Simulation summary

Within r²SCAN+rVV10, Rb2Cu2ThTe4 (space group C2/m) is found to have an electrons per atom (filled shells, Rb 4p) of 6.0, a band centre from the valence band top (filled shells, Rb 4p) of -11.95 eV, an electrons per atom (filled shells, Cu 3d) of 9.8, a band centre from the valence band top (filled shells, Cu 3d) of -2.15 eV, an electrons per atom (filled shells, Th 6d) of 2.5 and an electrons per atom (filled shells, Th 5f) of 0.6.